Task: estimate the r2SCAN+rVV10 result for PdPt3S8 (space group P-3m1) (remark: doubtful: it includes the strain energy of another functional's geometry).
Answer: mixing enthalpy with respect to P-3m1 PdS2 and P-3m1 PtS2 0.732 meV per atom